r2SCAN gives Nb6Mo5Ge (C2/m) an a-axis length of 7.897 Å, a lattice constant b of 13.64 Å and a c lattice constant of 4.540 Å.